Simulation summary

- HfO4Zr in Pc, substitutional Ti impurity at the Hf site neighboring a substitutional La impurity at the Zr site, polar orthorhombic phase, Hf and Zr in alternate (001) planes, charge 0, spin 1/2, about C1 symmetry, nucleus: Ti with 7 O at 1.82 to 2.59 Å, part of the defect, 2.59 Å from the atom with the most spin: DD-PBE0 on HSE06 geometries (remark: transition-metal guests' couplings missed their lab check; a lower, rearranged state exists) A_iso(⁴⁷Ti) 1.91 MHz, ⁴⁷Ti anisotropic hyperfine coupling b (A∥ = a + 2b) 0.26 MHz
- rutile O2Ti in P42/mnm, substitutional Tc impurity at the Ti site, charge +2, spin 1/2, about C2 symmetry, nucleus: Ti with 6 O at 1.93 to 2.07 Å, 3.63 Å from the atom with the most spin, mean of 4 alike: HSE06 (remark: hardly checked against measurements for such a metal) A_iso(⁴⁷Ti) -2.85 MHz, ⁴⁷Ti anisotropic hyperfine coupling b (A∥ = a + 2b) -0.39 MHz
- baddeleyite (O2Zr), substitutional Ti impurity at the Zr site neighboring a substitutional C impurity at the O site, charge -1, spin 1/2, on the O site with 4 Zr at a mean 2.21 Å, about C1 symmetry, nucleus: Ti with 6 O at 1.91 to 2.42 Å and 1 C at 1.99 Å, part of the defect, 1.99 Å from the atom with the most spin: PBEsol on HSE06 geometries (remark: transition-metal guests' couplings missed their lab check; this charge is never the stable one; much of the isotropic part may be the PAW potential's error; the orbital term is left out, and may be large) A_iso(⁴⁷Ti) 1.84 MHz
- HfO2 in Pca21, H interstitial defect neighboring a substitutional Ti impurity at the Hf site, charge +2, spin 1/2, about C1 symmetry, nucleus: Ti with 7 O at 1.89 to 2.43 Å and 1 H at 2.33 Å, part of the defect, 2.07 Å from the atom with the most spin: DD-PBE0 on HSE06 geometries (remark: transition-metal guests' couplings missed their lab check; much of the isotropic part may be the PAW potential's error; the electron may be partly the host's own; the orbital term is left out, and may be large) A_iso(⁴⁷Ti) 4.50 MHz
- antiferrodistortive O3SrTi, substitutional Mo impurity at the Ti site, charge +1, spin 1/2, about C1 symmetry, nucleus: Ti with 6 O at 1.89 to 2.02 Å, 3.92 Å from the atom with the most spin: DD-PBE0 on HSE06 geometries (remark: hardly checked against measurements for such a metal; some of the distortion may be the host's own) A_iso(⁴⁷Ti) 1.94 MHz, ⁴⁷Ti anisotropic hyperfine coupling b (A∥ = a + 2b) 0.53 MHz
- periclase (MgO), substitutional Ti impurity at the Mg site neighboring a substitutional Na impurity at the Mg site, charge 0, spin 1/2, about Cs symmetry, nucleus: Ti with 6 O at 1.98 to 2.12 Å, part of the defect and with the most spin: PBEsol on HSE06 geometries (remark: transition-metal guests' couplings missed their lab check; much of the isotropic part may be the PAW potential's error; the orbital term is left out, and may be large) A_iso(⁴⁷Ti) 34.5 MHz